| Formula | System | Theory | Remark | Reaction energy per H atom for vacancy filling by H2 gas (negative if favourable), vacancy charge 0 empty and 0 filled, EF at the conduction band minimum [eV] | Reaction energy per H atom for vacancy filling by H2 gas (negative if favourable), vacancy charge +2 empty and 0 filled, EF at the conduction band minimum [eV] |
|---|---|---|---|---|---|
| O vacancy holding two H in amorphous InGaZnO4 (cooled at 3 K/ps) | mean over sites | HISS | a learned potential made the glass; not checked against measurements | 0.09 | -0.27 |